First-principles data

formula & symmetry & case & theory & remark & result \\
\hline
Zn (single atom) / free-standing pristine 1L 1H-WS$_{2}$ & - & - & HSE06+rVV10 on r2SCAN+rVV10 geometries & the same calculation in r2SCAN+rVV10 missed its lab check & E$_{ads}$ at the most favorable site, referenced to the isolated atom, positive for binding 0.19 eV; transition-state energy for penetration relative to the free atom 6.14 eV \\
Cu & Fm-3m & Mo-C pair (Mo on Cu's site and interstitial C), 108-site supercell & r²SCAN & not checked against measurements & binding energy of the lowest-energy configuration found (positive = attractive) 1.282 eV \\
Ir adatom on freestanding h-BN monolayer with one B vacancy and 3 O substituents on its rim & - & - & rev-vdW-DF2 on r2SCAN+rVV10 geometries & the same calculation in r2SCAN+rVV10 missed its lab check & E$_{ads}$ at the most favorable site, referenced to the isolated atom, positive for binding 1.79 eV; transition-state energy for penetration relative to the free atom 0.03 eV; energy at the most stable site relative to an adatom on the pristine sheet -0.80 eV; saddle-point energy for permeation through the sheet, relative to an adatom on the pristine sheet 1.02 eV \\
single Sb atom on freestanding 1T-PtSe$_{2}$ monolayer with two Se vacancies at nearest sites on opposite faces & - & - & HSE06+rVV10 on r2SCAN+rVV10 geometries & the same calculation in r2SCAN+rVV10 missed its lab check; may not be converged & E$_{ads}$ at the most favorable site, referenced to the isolated atom, positive for binding 4.51 eV; transition-state energy for penetration relative to the free atom -2.68 eV; energy at the most stable site relative to an adatom on the pristine sheet -3.30 eV; saddle-point energy for permeation through the sheet, relative to an adatom on the pristine sheet -1.47 eV \\
single Pt adatom on freestanding graphene with one C vacancy, lattice expanded 2% in both in-plane directions & - & - & RPBE on r2SCAN+rVV10 geometries & the same calculation in r2SCAN+rVV10 missed its lab check & E$_{ads}$ at the most favorable site, referenced to the isolated atom, positive for binding 6.99 eV; transition-state energy for penetration relative to the free atom -4.28 eV; energy at the most stable site relative to an adatom on the pristine sheet -5.81 eV; saddle-point energy for permeation through the sheet, relative to an adatom on the pristine sheet -3.10 eV \\
one K atom on free-standing graphene with a 21.8° tilt boundary of pentagons and heptagons & - & - & r2SCAN+rVV10 & this method missed its lab check & E$_{ads}$ at the most favorable site, referenced to the isolated atom, positive for binding 1.93 eV; transition-state energy for penetration relative to the free atom 11.83 eV; lowest-energy-site energy with respect to bulk potassium -1.01 eV; transition-state energy for passing through the sheet, relative to bulk K 12.75 eV; energy at the most stable site relative to an adatom on the pristine sheet -0.47 eV; saddle-point energy for permeation through the sheet, relative to an adatom on the pristine sheet 13.29 eV \\
single Rh adatom on a free-standing h-BN monolayer containing a single B vacancy & - & - & rev-vdW-DF2 on r2SCAN+rVV10 geometries & the same calculation in r2SCAN+rVV10 missed its lab check & E$_{ads}$ at the most favorable site, referenced to the isolated atom, positive for binding 8.99 eV; transition-state energy for penetration relative to the free atom -6.51 eV; energy at the most stable site relative to an adatom on the pristine sheet -7.66 eV; saddle-point energy for permeation through the sheet, relative to an adatom on the pristine sheet -5.18 eV \\
one Ni atom on free-standing pristine monolayer 1T-TiS2 & - & - & r2SCAN+rVV10 & this method missed its lab check & E$_{ads}$ at the most favorable site, referenced to the isolated atom, positive for binding 4.63 eV; transition-state energy for penetration relative to the free atom -2.49 eV; lowest-energy-site energy with respect to bulk nickel 0.22 eV; transition-state energy for passing through the sheet, relative to bulk Ni 2.36 eV \\
single Bi atom on freestanding GaS monolayer with one S vacancy in the top S layer & - & - & rev-vdW-DF2 on r2SCAN+rVV10 geometries & the same calculation in r2SCAN+rVV10 missed its lab check; may not be converged & E$_{ads}$ at the most favorable site, referenced to the isolated atom, positive for binding 2.44 eV; transition-state energy for penetration relative to the free atom 1.19 eV; energy at the most stable site relative to an adatom on the pristine sheet -2.20 eV; saddle-point energy for permeation through the sheet, relative to an adatom on the pristine sheet 1.43 eV \\
lone gold adatom on suspended monolayer graphene with a subnanometre pore of one missing C6 ring, its 6 rim atoms replaced by nitrogen & - & - & RPBE on r2SCAN+rVV10 geometries & the same calculation in r2SCAN+rVV10 missed its lab check & E$_{ads}$ at the most favorable site, referenced to the isolated atom, positive for binding 1.52 eV; energy at the most stable site relative to an adatom on the pristine sheet -1.73 eV \\
single Ag atom on freestanding 1T-PtS$_{2}$ monolayer with two S vacancies at nearest sites on opposite faces & - & - & rev-vdW-DF2 on r2SCAN+rVV10 geometries & the same calculation in r2SCAN+rVV10 missed its lab check; the empty opening is metastable & E$_{ads}$ at the most favorable site, referenced to the isolated atom, positive for binding 2.59 eV; transition-state energy for penetration relative to the free atom -0.81 eV; energy at the most stable site relative to an adatom on the pristine sheet -1.47 eV; saddle-point energy for permeation through the sheet, relative to an adatom on the pristine sheet 0.31 eV \\
one Sn atom on a free-standing 1H-NbS$_{2}$ monolayer with a top-bottom S vacancy pair at the closest possible separation & - & - & r2SCAN+rVV10 on rev-vdW-DF2 geometries & this method missed its lab check; noisy, as this method makes the sheet falsely magnetic; a lower state that displaces an atom of the sheet isn't counted & E$_{ads}$ at the most favorable site, referenced to the isolated atom, positive for binding 3.98 eV; energy at the most stable site relative to an adatom on the pristine sheet -0.13 eV \\